{"compound": "AgCdGaTe3", "space_group": "Cm, no. 8", "system": "(010) facet, 4.4 Å film", "method": "r2SCAN+D3(BJ)", "surface energy σ [J m⁻²]": 0.32}
{"compound": "CaBiO2Cl", "space_group": "P21/m, no. 11", "system": "(001) facet, 14.9 Å film", "method": "SCAN+rVV10", "remark": "doubtful: it includes the strain energy of another functional's geometry", "surface energy σ [J m⁻²]": 0.85}
{"compound": "Y2Rh2Zn", "space_group": "C2/c, no. 15", "system": "(010) facet, 10.6 Å film", "method": "SG4", "remark": "doubtful: it includes the strain energy of another functional's geometry", "surface energy σ [J m⁻²]": 1.59}
{"compound": "In2TeMoO8", "space_group": "Cmmm, no. 65", "system": "(010) facet, 6.9 Å film", "method": "SevenNet-l3i5 (machine-learned potential)", "surface energy σ [J m⁻²]": 0.30}
{"compound": "Cr2As", "space_group": "P4/nmm, no. 129", "system": "(001) facet, 12.4 Å film", "method": "DFT-PBEsol", "surface energy σ [J m⁻²]": 1.16}
{"compound": "In6HgTe4", "space_group": "P-1", "system": "(110) surface, 4.0 Å film", "method": "MACE-MPA-0 (machine-learned potential)", "surface energy σ [J m⁻²]": 0.14}
{"compound": "Ti2WNi", "space_group": "P4/mmm", "system": "(110) surface, 8.8 Å film", "method": "r2SCAN+rVV10", "surface energy σ [J m⁻²]": 2.71}
{"compound": "CaBi", "space_group": "P4/mmm, no. 123", "system": "(110) facet, 7.9 Å film", "method": "DFT-HSE06", "remark": "doubtful: it includes the strain energy of another functional's geometry", "surface energy σ [J m⁻²]": 0.49}